Task: estimate the PBE+D3(BJ) result for CsRbI2 [P4/mmm].
Answer: shear modulus (VRH average) 7.88 GPa, Young's modulus (Voigt–Reuss–Hill average) 19.58 GPa, elastic stiffness coefficient c11 22.66 GPa, elastic stiffness coefficient c12 9.72 GPa and elastic stiffness coefficient c13 5.74 GPa

Q: What does PET-MAD-S 1.6 (machine-learned potential) give for InGaAsBi [Pmm2, No. 25]?
A: The shear modulus (VRH average) is 24.14 GPa and the Young's modulus (Voigt–Reuss–Hill average) is 61.75 GPa.

Q: What does PET-OMat-S+D3(BJ) (machine-learned potential) give for ordered Cd0.5Zn0.5Se [P3m1, No. 156]?
A: The shear modulus (VRH average) is 18.55 GPa, the Young's modulus (Voigt–Reuss–Hill average) is 49.99 GPa, the elastic stiffness coefficient c11 is 77.25 GPa, the elastic stiffness coefficient c12 is 42.82 GPa, the elastic stiffness coefficient c13 is 37.95 GPa and the elastic stiffness coefficient c33 is 101.2 GPa.

Task: estimate the rigid-ion Morse (force field) result for ordered Ba0.5Ca0.5ZrO3 [Fm-3m, No. 225].
Answer: shear modulus (VRH average) 102.1 GPa, Young's modulus (Voigt–Reuss–Hill average) 258.2 GPa, elastic stiffness coefficient c11 400.2 GPa, elastic stiffness coefficient c12 73.92 GPa, elastic stiffness coefficient c44 73.91 GPa and ν_VRH 0.264